First-principles data

perovskite-phase BaZrO3 with In occupying 1 of the Zr sites and F occupying 1 of the O sites in 8 formula units, most stable configuration found, stress-free, Pm symmetry, pseudocubic setting (a ≤ b ≤ c); PBEsol on r2SCAN+rVV10 geometries (remark: not checked against measurements; its symmetry isn't settled); mean Born dynamical charge of indium in the a direction: 3.93 e; mean Born effective charge Z*bb of In: 3.94 e; avg. In Born effective charge (BEC, cc component): 3.31 e; mean Born dynamical charge of oxygen in the a direction: -2.86 e; mean Born effective charge Z*bb of O: -2.89 e; avg. O Born effective charge (BEC, cc component): -2.77 e